According to HSE06, interstitial carbon in m-HfO<sub>2</sub> (charge +3, spin 1/2, about C1 symmetry, nucleus: O with 4 Hf at 2.10 to 2.29 Å, 2.44 Å from the atom with the most spin) (remark: this charge is never the stable one) has a net p spin on the atom (in its PAW sphere) of 0.030 electrons.

According to HSE06, the vacancy-carbon pair (V<sub>O</sub>–C<sub>Al</sub>) in alpha-Al<sub>2</sub>O<sub>3</sub> (charge 0, spin 1/2, about C1 symmetry, nucleus: O with 3 Al at 1.76 to 1.84 Å, 2.75 Å from the atom with the most spin) (remark: this charge is never the stable one) has a net p spin on the atom (in its PAW sphere) of 0.013 electrons.

According to HSE06, the vacancy-carbon pair (V<sub>N</sub>–C<sub>N</sub>) in β-Si<sub>3</sub>N<sub>4</sub> (P6<sub>3</sub>/m, No. 176) (charge -1, spin 1/2, on the N site with 3 Si at a mean 1.73 Å and the N site with 3 Si at a mean 1.74 Å, about Cs symmetry, nucleus: N with 3 Si at 1.72 to 1.75 Å, 1.75 Å from the atom with the most spin, mean of 2 alike) has a net p spin on the atom (in its PAW sphere) of 0.021 electrons.

At the HSE06 level, the vacancy-fluorine pair (V<sub>Si</sub>–F<sub>O</sub>) in alpha-quartz SiO<sub>2</sub> (P3<sub>2</sub>21, No. 154) (charge 0, spin 1/2, about C1 symmetry, nucleus: O with 1 Si at 1.65 Å, with the most spin) shows a net p spin on the atom (in its PAW sphere) of 0.720 electrons.

According to HSE06, the oxygen-hafnium pair (O<sub>i</sub>–Hf<sub>In</sub>) in monoclinic ZnGaInO<sub>4</sub> (P2/m, No. 10) (Ga and Zn ordered in rows, charge 0, spin 1/2, on the In site with 6 O at a mean 2.19 Å, about Cs symmetry, nucleus: O with 1 Zn at 1.98 Å and 3 In at 2.09 to 2.21 Å, 2.51 Å from the atom with the most spin, mean of 2 alike) (remark: this charge is never the stable one) has a net p spin on the atom (in its PAW sphere) of 0.024 electrons.